{"formula": "Ti5N4", "sg": "C2/m", "xc": "DFT-r2SCAN", "total magnetic moment per atom [μB per atom]": 0.00}
{"formula": "Mg3Fe3(PO4)4", "sg": "P1, no. 1", "xc": "r2SCANh", "total magnetic moment per atom [μB per atom]": 0.00}
{"formula": "ordered Ga0.25Al0.75Sb", "sg": "P-43m, no. 215", "xc": "r2SCAN+rVV10", "total magnetic moment per atom [μB per atom]": 0.00}
{"formula": "Cu4TiS4", "sg": "I-42m", "xc": "DFT-r2SCAN", "total magnetic moment per atom [μB per atom]": 0.00}
{"formula": "Dy3AlS6", "sg": "Cmc21, no. 36", "xc": "DFT-r2SCAN", "remark": "4f moments left out", "total magnetic moment per atom [μB per atom]": 0.00}
{"formula": "MgCdSe2", "sg": "I-42d", "xc": "r2SCAN+rVV10", "total magnetic moment per atom [μB per atom]": 0.00}
{"formula": "ScFe3Si2", "sg": "P6/mmm, no. 191", "xc": "DFT-r2SCAN", "total magnetic moment per atom [μB per atom]": 0.00}
{"formula": "Fe3NiP2", "sg": "Pmm2", "xc": "DFT-r2SCAN", "remark": "the magnetic order is undecided", "total magnetic moment per atom [μB per atom]": 0.00}
{"formula": "Mn3Os13", "sg": "Amm2, no. 38", "xc": "DFT-r2SCAN", "total magnetic moment per atom [μB per atom]": 0.12}
{"formula": "WFe2 Laves phase", "xc": "DFT-r2SCAN", "total magnetic moment per atom [μB per atom]": 1.73}
{"formula": "Hf2TcAl", "sg": "Fm-3m, no. 225", "xc": "DFT-r2SCAN", "total magnetic moment per atom [μB per atom]": 0.00}
{"formula": "rhombohedral BiAlO3", "sg": "R3c, no. 161", "xc": "DFT-r2SCAN", "total magnetic moment per atom [μB per atom]": 0.00}
{"formula": "Ag2FeI4", "sg": "I-42m, no. 121", "xc": "r2SCANh", "total magnetic moment per atom [μB per atom]": 0.00}
{"formula": "La4Te7", "sg": "P-4b2", "xc": "r2SCAN+rVV10", "total magnetic moment per atom [μB per atom]": 0.00}
{"formula": "GeSeS", "sg": "P21/c", "xc": "r2SCAN+D4", "total magnetic moment per atom [μB per atom]": 0.00}
{"formula": "MgMnO4", "sg": "Cmcm, no. 63", "xc": "DFT-r2SCAN", "total magnetic moment per atom [μB per atom]": 0.17}
{"formula": "LiSnI3", "sg": "Cmc21", "xc": "HSE06+D3", "total magnetic moment per atom [μB per atom]": 0.00}
{"formula": "La2CdGe3", "sg": "Fmmm", "xc": "DFT-r2SCAN", "total magnetic moment per atom [μB per atom]": 0.00}
{"formula": "BaSr4Ti5O15", "sg": "P4/mmm, no. 123", "xc": "DFT-HSE06", "total magnetic moment per atom [μB per atom]": 0.00}
{"formula": "NaCeMo2O8", "sg": "I-4", "xc": "r2SCAN+U", "remark": "the magnetic order is undecided", "total magnetic moment per atom [μB per atom]": 0.08}
{"formula": "InBi", "sg": "F-43m", "xc": "r2SCAN+rVV10", "total magnetic moment per atom [μB per atom]": 0.00}
{"formula": "La3Co4Si4", "sg": "I-43m, no. 217", "xc": "DFT-r2SCAN", "total magnetic moment per atom [μB per atom]": 0.00}
{"formula": "MgMo2O4", "sg": "Fd-3m, no. 227", "xc": "r2SCAN+U+rVV10", "total magnetic moment per atom [μB per atom]": 0.00}
{"formula": "ScTiN2", "sg": "I41/amd", "xc": "DFT-r2SCAN", "total magnetic moment per atom [μB per atom]": 0.00}
{"formula": "Ba3Cu2O5", "sg": "Immm, no. 71", "xc": "r2SCAN+U", "total magnetic moment per atom [μB per atom]": 0.00}
{"formula": "CoBe2", "sg": "Fd-3m, no. 227", "xc": "DFT-r2SCAN", "total magnetic moment per atom [μB per atom]": 0.50}
{"formula": "Sc5HfN5", "sg": "C2/m, no. 12", "xc": "DFT-r2SCAN", "total magnetic moment per atom [μB per atom]": 0.00}
{"formula": "SrYScO4", "sg": "Pnma, no. 62", "xc": "r2SCAN+rVV10", "total magnetic moment per atom [μB per atom]": 0.00}
{"formula": "Zr3Rh", "sg": "I-42m, no. 121", "xc": "DFT-r2SCAN", "remark": "the magnetic order is undecided", "total magnetic moment per atom [μB per atom]": 0.07}
{"formula": "AgZn2AlS4", "sg": "I-42m, no. 121", "xc": "DFT-HSE06", "total magnetic moment per atom [μB per atom]": 0.00}
{"formula": "Cd2SiS4", "sg": "I-42m, no. 121", "xc": "DFT-HSE06", "total magnetic moment per atom [μB per atom]": 0.00}
{"formula": "RhZn6", "sg": "Cmmm, no. 65", "xc": "vdW-DF-cx", "total magnetic moment per atom [μB per atom]": 0.00}